{"compound": "atomic Cl adsorbed on N-terminated ε-TaN(10-11)", "method": "detailed balance with unit sticking on optB88-vdW//rev-vdW-DF2", "remark": "the same calculation in rev-vdW-DF2 missed its lab check on binding energies", "log10 k_des (s⁻¹) at 200 °C": -36.2, "log10 k_des (s⁻¹) at 300 °C": -27.4, "log10 k_des (s⁻¹) at 400 °C": -21.2}